DFT results

| Compound | Space group | System | Theory | Remark | Result |
|---|---|---|---|---|---|
| B2 MgPd(1 1 0) surface | - | - | RPBE | on (110), next to Pd | activation barrier Ea for dissociating gaseous H2 on the surface, calculated with the RPBE functional 0.35 eV; RPBE energy of the H2 dissociation transition state relative to the gas-phase molecule and clean surface 0.35 eV; DFT-RPBE energy of side-by-side H2 dissociation products -0.11 eV |
| tetragonal Mn7ZnN2(0 0 1) surface | P4/mmm, No. 123 | - | RPBE | on the MnZn side of (001), nearest to Mn | activation barrier Ea for dissociating gaseous H2 on the surface, calculated with the RPBE functional 0.047 eV |
| NiCdIn4 | I4/mcm | (110) surface | RPBE | on the second side of (110), next to Ni | activation barrier Ea for dissociating gaseous H2 on the surface, calculated with the RPBE functional 0.47 eV; RPBE energy of the H2 dissociation transition state relative to the gas-phase molecule and clean surface 0.47 eV; DFT-RPBE energy of side-by-side H2 dissociation products 0.29 eV |
| chalcopyrite Ga0.5Al0.5As(1 1 0) surface | - | - | RPBE | on (110), next to Al and As | activation barrier Ea for dissociating gaseous H2 on the surface, calculated with the RPBE functional 0.998 eV; RPBE energy of the H2 dissociation transition state relative to the gas-phase molecule and clean surface 1.00 eV; DFT-RPBE energy of side-by-side H2 dissociation products 0.01 eV |